Calculated properties

| compound | symmetry | system | functional | remark | result |
|---|---|---|---|---|---|
| FeF4 | Cmmm | uniaxial [100] strain of +0.75% | MS0 | not the ground state | computed bandgap energy 1.18 eV |
| YHf2Ir2 | Fmmm | - | optB88-vdW | - | mean atomic volume 21.7 A^3/atom |
| GeSi4C | Imm2 | lattice fixed to that of SnSi4C | PBEsol | - | wavenumber of the lowest-lying optical phonon at the Brillouin zone centre (negative if imaginary) 118.9 cm⁻¹ |
| ZnCd3SSe2Te | Cm | - | optB88-vdW | - | electron effective mass m* 0.07 m₀ |
| LiAg2BiCl6 | R3 | - | PBEsol | - | G_VRH 7.12 GPa; modulus of elasticity (Hill average) 19.94 GPa; elastic stiffness c11 45.83 GPa; elastic stiffness c12 30.45 GPa; elastic stiffness c13 27.43 GPa |
| ScIrRhGa | I-4m2 | - | HSE06 | - | computed bandgap energy 0.00 eV |
| In2SbAlP3As | Pm | - | LDA | - | density of states within about 0.4 eV of the Fermi energy 0.130 states/eV per atom |
| NaN3 | R-3m | starting from the R3m structure | r2SCAN | - | mean atomic volume 14.2 A^3/atom |
| TaRuNiAl | F-43m | - | HISS | - | mean atomic volume 13.8 A^3/atom |
| RbPtO6I | P312 | - | PBEsol | doubtful | electron effective mass m* 1.18 m₀ |
| Pb2AlTaO6 | Fm-3m | P = 6 GPa | HSE06 | - | mean atomic volume 11.7 A^3/atom |
| Sr4SbPBr2 | I-4m2 | P = 4 GPa | optB88-vdW | - | mean atomic volume 30.8 A^3/atom |
| Ni2InF8 | C2/m | - | r2SCAN | not the ground state; doubtful: it includes the strain energy of another functional's geometry | E_f -2.25 eV per atom |
| CaPdNiP2 | F222 | - | HSE06 | - | computed bandgap energy 0.00 eV |
| TiZnAl | Immm | - | PBEsol | without LO-TO splitting | highest-frequency Γ mode without LO–TO splitting 406 cm⁻¹ |
| IrSi2 | Cmce | - | PBEsol | - | Debye temperature from elastic wave velocities 407.1 K |
| TiPtS2Se2 | P-3m1 | P = 6 GPa | GFN1-xTB (tight binding) | doubtful: it relaxed to a cell whose proportions differ from the given one's by over 8% | mean atomic volume 16.5 A^3/atom |
| Sr3PBr3 | Pm-3m | - | HSE06 | without LO-TO splitting | highest-frequency Γ mode without LO–TO splitting 193 cm⁻¹ |
| SrOs2O6 | P-31m | - | r2SCAN | - | mean atomic volume 13.9 A^3/atom |
| CuAl5 | Pmmm | lattice fixed to that of AgAl5 | PBEsol | - | electron-phonon coupling parameter 0.584; conduction-electron mean free path at 300 K 11.00 nm |
| CoPdAgIn | Pmmm | +4.5% shear, axes [001] and [010] | CHGNet 0.3.0 (machine-learned potential) | doubtful: it relaxed to a cell whose proportions differ from the given one's by over 8% | wavenumber of the lowest-lying optical phonon at the Brillouin zone centre (negative if imaginary) 91.84 cm⁻¹ |
| Ag2ScAlO4 | P-3m1 | superlattice with a 1 + 1 repeat | r2SCAN | - | mean atomic volume 12.4 A^3/atom |
| InAl3As2Sb2 | Pm | - | r2SCAN | - | mass density 4.474 g/cm³; average nearest-neighbor distance 2.538 Å; a-axis length 6.981 Å; cell length b 4.258 Å; cell length c 7.356 Å; angle β between the conventional lattice vectors a and c 90.16 degrees |
| Mo2Co3Ag | P-6m2 | lattice fixed to that of Mo2Co3Ni | PBEsol | doubtful: the cells may be in different spin or electronic states, so their differences needn't come from the stated change; without LO-TO splitting | highest-frequency Γ mode without LO–TO splitting 326 cm⁻¹ |